| compound | symmetry | method | mean interatomic distance between indium and its 8 nearest neighbouring atoms [Å] |
|---|---|---|---|
| ordered ScNi<sub>4</sub>Al<sub>0.5</sub>In<sub>0.5</sub> | Immm | r2SCAN meta-GGA | 2.543 |
| Nb3Fe3Ni3InGa2 | Imm2 | r2SCAN meta-GGA | 2.672 |